DFT results

crystal & space group & case & method & remark & CBM depth below vacuum [eV] & experimental value \\
\hline
SrCeN2 & R-3m & (11-20) facet, 10.8 Å thick & DFT (PBEsol) & - & 1.55 & - \\
lithium niobite & R3m & (11-20) facet, 10.1 Å thick & r²SCAN+D3(BJ) & - & 2.62 & - \\
LiFeSn2O6 & C2/c & (001) facet, 5.5 Å thick & hybrid DFT (HSE06) & not the ground state & 4.25 & - \\
zinc monoxide & I4/m & (100) facet, 8.2 Å thick & DFT-LDA & - & 4.57 & ZnO (P63mc): electron affinity = 4.2 eV \\
YCuBi2 & P4/nmm & (100) surface, 4.5 Å film & hybrid DFT (HSE06) & - & 4.01 & - \\
Li2BaSrSb2 & P-3m1 & (11-20) facet, 9.7 Å thick & DFT (r2SCAN) & - & 2.09 & - \\
Ba2ZnNAs & P21/m & (010) facet, 8.3 Å thick & DFT (r2SCAN) & - & 1.88 & - \\
ordered Cd0.25Zn0.75Te & Cm & (010) facet, 8.7 Å thick & hybrid DFT (HSE06) & - & 3.23 & - \\
TlCdAsBr6 & P312 & (11-20) surface, 10.4 Å film & HISS+SOC & - & 3.36 & - \\
MgV2Cl6 & C2/m & sheet, 1 layer & DFT (r2SCAN) & not the ground state & 2.88 & - \\
Sb2S2Te & R-3m & sheet, 3 layers & HSE06+D3 & - & 4.76 & - \\
Pt2S3Se & P21/m & sheet, 2 layers & sX-LDA & doubtful: this k-mesh is coarse for a metal & 5.02 & - \\
potassium monophosphide & P212121 & (100) facet, 9.0 Å thick & MS-PBEl & - & 2.18 & - \\
Mg2Cd2ZnS5 & Imm2 & (100) surface, 8.0 Å film & HSE12s+SOC & - & 3.50 & - \\
K2YO6I & Fm-3m & (110) facet, 8.7 Å thick & HSE12 & - & 3.14 & - \\
BeZn2Te3 & - & (100) film, roughly 8 Å in thickness, a {110} face of the cubic parent, outermost tellurium substituted with oxygen & hybrid DFT (HSE06) & - & 4.63 & - \\